DFT results

Calculations on ordered Hf₀.₅Ti₂.₅Ni₂Zn [I4/mmm, No. 139] with r2SCAN meta-GGA (remark: doubtful: the cell and its end members may not have kept one structure) yield an energy of mixing from Ti3Ni2Zn and Hf3Ni2Zn in the P4/mmm structure of -10.25 meV/atom.